MACE-MPA-0 (machine-learned potential) run on Sc6TaO12 [R-3] finished: G_VRH = 70.12 GPa, Young's modulus (Voigt–Reuss–Hill average) = 183.5 GPa, single-crystal elastic constant C11 = 246.6 GPa, single-crystal elastic constant C12 = 116.5 GPa, single-crystal elastic constant C13 = 109.9 GPa, single-crystal elastic constant C33 = 274.6 GPa
PET-OMAD-S (machine-learned potential) run on ZrPtZn2 [F-43m] finished: G_VRH = 27.09 GPa, Young's modulus (Voigt–Reuss–Hill average) = 76.55 GPa, single-crystal elastic constant C11 = 157.0 GPa, single-crystal elastic constant C12 = 141.1 GPa, single-crystal elastic constant C44 = 57.62 GPa, ν (Hill average) = 0.413
DFT (r2SCAN) run on Ag2CrInO4 [C2/m] (remark: not the ground state) finished: G_VRH = 37.73 GPa, Young's modulus (Voigt–Reuss–Hill average) = 104.0 GPa, highest phonon frequency at q = 0 for the cell used in the calculation = 661.3 cm^-1, maximum site-projected spin moment = 2.628 Bohr magnetons, ν (Hill average) = 0.378, polycrystalline longitudinal sound velocity = 5.255 km s⁻¹
PET-OMAD-S (machine-learned potential) run on Mg3BeO4 [P63mc] finished: G_VRH = 56.37 GPa, Young's modulus (Voigt–Reuss–Hill average) = 148.5 GPa, single-crystal elastic constant C11 = 210.0 GPa, single-crystal elastic constant C12 = 103.7 GPa, single-crystal elastic constant C13 = 102.7 GPa, single-crystal elastic constant C33 = 183.1 GPa
PET-MAD-S 1.6 (machine-learned potential) run on Rb2Cs2Zn4As3P [Cm] finished: G_VRH = 24.44 GPa, Young's modulus (Voigt–Reuss–Hill average) = 59.41 GPa, highest phonon frequency at q = 0 for the cell used in the calculation = 302.0 cm^-1, mixing energy relative to RbCsZn2P2 and RbCsZn2As2 in the P-3m1 structure = 3.292 meV per atom, ν (Hill average) = 0.215, polycrystalline longitudinal sound velocity = 3.837 km s⁻¹
PET-MAD-S 1.6 (machine-learned potential) run on KNa4I5 [R-3m] finished: G_VRH = 10.01 GPa, Young's modulus (Voigt–Reuss–Hill average) = 25.06 GPa, single-crystal elastic constant C11 = 28.68 GPa, single-crystal elastic constant C12 = 9.24 GPa, single-crystal elastic constant C13 = 11.86 GPa, single-crystal elastic constant C33 = 28.57 GPa
PET-OMat-S (machine-learned potential) run on Na2LaBiS4 [P2/m] finished: G_VRH = 23.34 GPa, Young's modulus (Voigt–Reuss–Hill average) = 58.28 GPa, highest phonon frequency at q = 0 for the cell used in the calculation = 257.8 cm^-1, ν (Hill average) = 0.249, polycrystalline longitudinal sound velocity = 4.022 km s⁻¹, polycrystalline transverse sound velocity = 2.326 km s⁻¹
PET-OMAD-S (machine-learned potential) run on Mg3Y2Zr [P4/mmm] finished: G_VRH = 24.24 GPa, Young's modulus (Voigt–Reuss–Hill average) = 62.05 GPa, single-crystal elastic constant C11 = 58.46 GPa, single-crystal elastic constant C12 = 40.51 GPa, single-crystal elastic constant C13 = 41.62 GPa, single-crystal elastic constant C33 = 58.69 GPa